First-principles data

Crystal & Symmetry & Case & Method & Remark & Result \\
\hline
AsI3 & R-3 & at 300 K & r2SCAN+rVV10 & - & cutoff frequency for 50% of the phonon heat transport in 100 nm grains 28 cm^-1; cutoff frequency for 90% of the phonon heat transport in 100 nm grains 169 cm^-1 \\
double perovskite barium manganese tungstate & - & for T = 300 K & r2SCAN+U & - & cubic force at classical thermal amplitudes (% of harmonic) 17; percentage of the inverse lifetime of heat-carrying phonons due to four-phonon collisions 13; percent of lattice heat conduction due to interband phonon tunneling 8 \\
L12 HfAl3 & Pm-3m & - & PBEsol + SOC & - & λ$_{ep}$ 0.36; relative contribution of the three lowest phonon branches to λ 46 %; T$_{c}$ 0.16 K; T$_{c}$ (anisotropic) 0.19 K; T$_{c}$^McMillan 0.19 K; critical temperature T$_{c}$ estimated with the Allen–Dynes equation 0.19 K \\
AgAsO$_{3}$ & C2/m & hole transport & r2SCAN + SOC & The undoped crystal's own electrons and holes change the coefficient by 10 μV/K or more up to 10¹⁹ per cm³ at 900 K, and the second set's often at heavier doping and lower temperature too. Those values, of which some even have their sign reversed, hang on the gap, and on giving electrons and holes the same relaxation time. r2SCAN usually makes a gap too narrow. HSE06 gives these bands a gap of 1.97 eV & (PF/τ)_max (300 K) 14 ×10¹⁰ W/(m K² s); (PF/τ)_max (600 K) 28 ×10¹⁰ W/(m K² s); (PF/τ)_max (900 K) 38 ×10¹⁰ W/(m K² s) \\
Bi$_{3}$InO$_{7}$ & C222$_{1}$ & - & HSE06 + SOC & - & thermoelectric power of the undoped crystal parallel to the c axis at 300 K -29 uV/K; thermoelectric power of the undoped crystal parallel to the c axis at 600 K 84 uV/K; thermoelectric power of the undoped crystal parallel to the c axis at 900 K 112 uV/K \\
CmHBr$_{2}$ & P6$_{3}$/mmc & - & r2SCAN+rVV10 & - & root-mean-square displacement of Cm atoms along the c axis at 298 K 0.107 Å; root-mean-square thermal displacement of Cm atoms perpendicular to the c axis at 298 K 0.077 Å; u$_{rms}$,∥c(H, 298 K) 0.172 Å; u$_{rms}$ of H perpendicular to c at 298 K 0.137 Å; u$_{rms}$,∥c(Br, 298 K) 0.104 Å; u$_{rms}$ of Br perpendicular to c at 298 K 0.107 Å \\
SrCaSb & I4/mmm & for T = 600 K & r2SCAN+rVV10 & - & median free path of the heat carriers 8.7 nm; median phonon group velocity (heat-carrying modes) 2.5 km/s; median relaxation time of heat-carrying phonons 4.2 ps \\
BaCaSn & Pnma & for T = 300 K & r2SCAN & - & lattice thermal conductivity along the a axis 1.5 W m⁻¹ K⁻¹; b-direction phonon thermal conductivity k$_{ph}$ 1.8 W m⁻¹ K⁻¹; lattice thermal conductivity along the c axis 1.5 W m⁻¹ K⁻¹ \\